Computed values

Compound; Theory; log10(contact resistivity in ohm-cm²)
S_Si at the a-Ti0.50(Si,Ge)0.50/Si0.5Ge0.5 contact (wide sample 5, layer 5, site 4, nearest neighbors: 4 Si); a tunnelling model on HSE06 with spin–orbit coupling; -9.19